Compound  System  Functional  Remark  Result
the reaction Rh(hfac)(CO)2* → Rh(CF3C(O)CC(CF3)O)(CO)2* + H* on Rh(211) precovered with 5.6 CH3 per nm²  1.78 nm² cell, hfac: hexafluoroacetylacetonate  rev-vdW-DF2  this method missed its lab check on clean surfaces' barriers  activation energy (Ea) relative to the adsorbed reactant state 1.00 eV; energy of the activated complex relative to the reactant in the gas phase -0.87 eV; ETS(covered) − ETS(clean), both relative to the gas phase 1.76 eV
reaction Ir(EtCp)(CO)2* → Ir(cyclo[C(CHCH3)CHCHCHCH])(CO)2* + H* on Ir(111) precovered with 1.9 (EtCp) per nm²  supercell area of 1.61 nm²  optB88-vdW//rev-vdW-DF2  the same calculation in rev-vdW-DF2 missed its lab check on clean surfaces' barriers; an adsorbate's ring lies on the surface, and has nearly left its metal  activation energy (Ea) relative to the adsorbed reactant state 0.45 eV